Crystal; Symmetry; Case; Theory; Frequency of the lowest Γ-point optical mode (negative values denote imaginary frequencies) [cm^-1]
ordered Mg0.25Zn0.75O; #121; (001) in-plane biaxial strain of -1.5%; PBE; 130.9